Al-terminated γ-TiAl(110) slab with an adsorbed iodine atom / optB88-vdW//rev-vdW-DF2 (remark: the same calculation in rev-vdW-DF2 missed its lab check) / binding energy to the surface (negative if bound) -2.60 eV / formation energy ΔEf with respect to gaseous HI and H2 -1.53 eV
aniline adsorbed on bare monoclinic HfO2(-111), coverage 0.76 per nm², intact / HSE06-D3//r²SCAN+rVV10 / ΔE_ads (negative means binding) -1.90 eV
W(CH3)6_ads on tungsten (110) / rev-vdW-DF2 (remark: this method missed its lab check) / binding energy to the surface (negative if bound) -0.84 eV / formation energy with W(s), CH4(g) and H2(g) as reference states 6.40 eV
AlMe3 adsorbed on Si(111), with one OH on each top Si atom, coverage 0.87 per nm², intact / RPA+rSE@PBEsol//r²SCAN+rVV10 (remark: not checked against measurements; an idealized termination; counts from the monomer, though the vapour can be largely dimers) / ΔE_ads (negative means binding) -1.16 eV